- SnGe$_{7}$S$_{2}$Se$_{4}$Te$_{2}$ (I4mm): rMS-RPBEl (remark: doubtful: it includes the strain energy of another functional's geometry) formation enthalpy -0.09 eV atom⁻¹
- CoPt$_{8}$ (I4/mmm): DFT (r2SCAN) formation enthalpy -0.08 eV atom⁻¹
- RbMnP (P4/nmm): DFT (LDA) (remark: doubtful: it includes the strain energy of another functional's geometry) formation enthalpy -0.39 eV atom⁻¹
- Hf$_{2}$AlN MAX phase: DFT (PBEsol) formation enthalpy -1.17 eV atom⁻¹
- LiAg5Sc2Bi4 (C2/m): DFT (PBEsol) formation enthalpy -0.21 eV atom⁻¹
- Hf$_{2}$S$_{2}$SeTe (Pm), sheet, number of layers: 1: PET-OMat-S+D3(BJ) (machine-learned potential) formation enthalpy -1.28 eV atom⁻¹
- Nb$_{4}$Sn$_{3}$ (I4/mmm): DFT (LDA) (remark: doubtful: it includes the strain energy of another functional's geometry) formation enthalpy -0.18 eV atom⁻¹
- LaScO$_{3}$ (P$\bar{6}$m2): hybrid DFT (HSE06) formation enthalpy -3.33 eV atom⁻¹
- Pb$_{6}$S$_{2}$SeTe$_{3}$ (C2/m): DFT (PBEsol) formation enthalpy -0.45 eV atom⁻¹
- BaGa4O7 (C2/c): DFT (PBEsol) formation enthalpy -2.13 eV atom⁻¹
- Pd$_{10}$CdNi (C2/m): SevenNet-0 (machine-learned potential) formation enthalpy -0.06 eV atom⁻¹
- Zr$_{4}$Ta$_{2}$Si$_{5}$ (C2/m): SCAN (remark: doubtful: it includes the strain energy of another functional's geometry) formation enthalpy -0.38 eV atom⁻¹
- LuAg$_{4}$ (I4/m): PET-OMat-S (machine-learned potential) formation enthalpy -0.24 eV atom⁻¹
- LaTaO4 (I41/a): vdW-DF-C09 (remark: doubtful: it includes the strain energy of another functional's geometry) formation enthalpy -3.46 eV atom⁻¹
- Mo4CoNi3Ge4 (Pm): PET-OMat-S (machine-learned potential) formation enthalpy -0.18 eV atom⁻¹
- Hf$_{2}$TiGa$_{2}$ (P4/mbm): DFT (PBEsol) formation enthalpy -0.47 eV atom⁻¹
- Ba6As4BiSb (P31m): DFT (r2SCAN) formation enthalpy -1.23 eV atom⁻¹
- Zr4Se3Te5 (Pm): r2SCAN+D3(BJ) formation enthalpy -1.25 eV atom⁻¹
- La$_{6}$SbBi$_{5}$ (C2/m): hybrid DFT (HSE06) (remark: doubtful: it includes the strain energy of another functional's geometry) formation enthalpy -1.34 eV atom⁻¹
- In$_{3}$Ga$_{5}$Al$_{2}$As$_{2}$Sb$_{8}$ (Pm): DFT (LDA) (remark: doubtful: it includes the strain energy of another functional's geometry) formation enthalpy -0.10 eV atom⁻¹
- BaScAgS$_{2}$Se (Cmcm): MS-B86bl (remark: doubtful: it includes the strain energy of another functional's geometry) formation enthalpy -1.49 eV atom⁻¹
- Mg₂Zn₂SSeTe₂ (P4̄): DFT (PBEsol) formation enthalpy -0.79 eV atom⁻¹
- Ta3VMn2Os2 (I4mm): RPA@r2SCAN formation enthalpy -0.28 eV atom⁻¹
- Ru2P3N (Pm): DFT (r2SCAN) formation enthalpy -0.33 eV atom⁻¹
- AgInSe$_{2}$O$_{8}$ (C2/m): GAM formation enthalpy -0.70 eV atom⁻¹
- InGeS$_{3}$ (P$\bar{3}$1m), sheet, number of layers: 1: PBEsol+D3(BJ) formation enthalpy -0.48 eV atom⁻¹
- SrZnGa$_{2}$ (Cmcm): hybrid DFT (HSE06) (remark: doubtful: it includes the strain energy of another functional's geometry) formation enthalpy -0.33 eV atom⁻¹
- SrPb$_{2}$Te$_{2}$Se (C2/m): MACE-MPA-0 (machine-learned potential) formation enthalpy -0.93 eV atom⁻¹
- CdHg$_{3}$S$_{2}$SeTe (Amm2): DFT (r2SCAN) formation enthalpy -0.30 eV atom⁻¹
- MnCoAlB2 (Amm2): N12 (remark: doubtful: it includes the strain energy of another functional's geometry) formation enthalpy -0.57 eV atom⁻¹
- NiSeS$_{5}$F$_{2}$ (P1): rev-vdW-DF2 formation enthalpy -0.57 eV atom⁻¹
- CaLaNi4Ge2 (P-6m2): r2SCAN+rVV10 (remark: doubtful: it includes the strain energy of another functional's geometry) formation enthalpy -0.50 eV atom⁻¹